Calculated properties

Formula	Space group	Functional	Result
As2Se2Te	P21/m	optB86b-vdW	theoretical density 5.78 g/cm3; E_hull (compound itself excluded from the hull) 41 meV per atom
wurtzite-derived MoN4Zn3	-	r2SCAN+rVV10	shear elastic modulus 63 GPa; E 168 GPa
AgSeTl	Pnma	hybrid DFT (HSE06)	calculated energy gap 1.18 eV
HPSr2	P21/c	r2SCAN+rVV10	magnetic moment 0.00 μB per atom